compound  system  theory  remark  free-surface segregation energy, ΔE_seg^FS, relative to substitutional solute in bulk Rh, with the solute where cleavage leaves it (negative = segregation favored) [eV]
Ge segregated at the Σ5 (210)[001] symmetric tilt grain boundary in fcc Rh  1 solute atom per 0.81 nm²  DFT (r2SCAN)  not checked against measurements; the host has moments that may be an artifact  -1.64